Simulation summary

harmonic transition-state theory on rev-vdW-DF2 predicts that the elementary step N$_2$O* → NO* + N* on CO-covered Mo(110) with 10.7 preadsorbed CO per nm² (1.12 nm² cell) (remark: this method missed its lab check on clean surfaces' barriers; the barrier may be too high, as the path starts above the reactants' lowest state) has a lg(k$_{rev}$/s⁻¹) at 300 °C, site-normalised, unit coverages of -4.5.